crystal	system	theory	remark	reverse barrier [eV]
clean GaP(110)	etch step COF2(g) → COF (on 1 P) + F (on 1 Ga) (COF2 breaking its C-F bond), 1.25 nm² cell	rev-vdW-DF2//r2SCAN+rVV10	not checked against measurements; the path starts from an adduct; the saddle covers only a later part of the step; the saddle covers only part of the step	0.57
amorphous Si3N4 functionalized with NH2 (4.3/nm²) and NH (4.3/nm²)	etch step (*N)2(*NH)Si(NH2) + HF(g) → (*N)(*NH)SiF(NH2) + *NH (HF breaking the Si-N back bond (to *N), with a neighbouring group of the surface as the proton's relay), at the Si that starts bonded to N at 1.71, N at 1.71, N at 1.81 and N at 1.85 Å, whose 1.85 Å bond breaks, 1.16 nm² cell	r2SCAN+rVV10	this method missed its lab check on barriers; a higher saddle may lie on the way; its edge-sharing tetrahedra may be unusually reactive; one patch of a glass that a learned potential made; one site of one small amorphous model; the saddle covers only a later part of the step; the saddle covers only part of the step; the surface is metastable, as it has a lower form	2.24